DFT results

PBEsol run on Ruddlesden-Popper phase Sr2SnO4, no external stress (remark: not checked against measurements) finished: energy relative to 1 perovskite SrSnO3 + 1 rock-salt SrO = -136.1 meV per formula unit
rev-vdW-DF2 run on *CH3CH + *O → *CH3C + *OH on Mo(110) (remark: this method missed its lab check) finished: energy barrier measured from the isolated adsorbed reactants = 1.11 eV
rev-vdW-DF2 run on Mo((CH3)3CN)2(N(CH3)2)2 adsorbed on Mo/Si-terminated tetragonal MoSi2(110) finished: ΔZPVE on adsorption = 0.03 eV, net adsorbate charge (Bader partitioning of the electron density) = -0.72 e, work-function difference between the surface with and without the adsorbate, one adsorbate per 1.61 nm² = -0.73 eV, highest unscaled harmonic adsorbate frequency ω_max = 3075 cm-1
rev-vdW-DF2//r2SCAN+rVV10 run on (2,4-dimethylpentadienyl)(ethylcyclopentadienyl)ruthenium adsorbed on Si(100)-(2×1), with one OH and one H on each dimer, and every OH on the same side of the row, molecular adsorption, coverage 0.85 nm⁻² (remark: not checked against measurements) finished: electronic adsorption energy ΔE_ads, exothermic negative = -0.87 eV
rev-vdW-DF2 run on atomic H adsorbed on Al/Ni-terminated NiAl(110) precovered with 8.5 CO per nm², cell cross-section 0.94 nm^2 finished: net adsorbate charge (Bader partitioning of the electron density) = -0.65 e, adsorbate-induced work function change = -0.03 eV, highest unscaled harmonic adsorbate frequency ω_max = 1304 cm-1
r2SCAN+rVV10//rev-vdW-DF2 run on CCHCHCHCO(ads) → CCHCHCHC(ads) + O(ads) on the Rh(111) surface (remark: the same calculation in rev-vdW-DF2 missed its lab check; the slab's lower magnetic state isn't used) finished: barrier height from the adsorbed reactant to the transition state = 1.49 eV
PBEsol (partly with r2SCAN force constants) + Boltzmann transport (3- and 4-phonon and isotope scattering) run on GaAs (remark: only informally compared with measurements) finished: LTC at room temperature with a 20 nm boundary MFP = 6.13 W m-1 K-1, LTC at room temperature with a 100 nm boundary MFP = 13.6 W m-1 K-1, LTC at room temperature with a 1000 nm boundary MFP = 25.9 W m-1 K-1
DD-r2SCAN run on alpha-quartz SiO2 (P3221), F on O's site, net spin 0 μB at charge +1 and 1 μB at charge 0 (remark: one charge is never the lowest (negative U); such values missed their lab check) finished: energy released on relaxing charge state +1 from the equilibrium geometry of charge state 0 to its own = 3.44 eV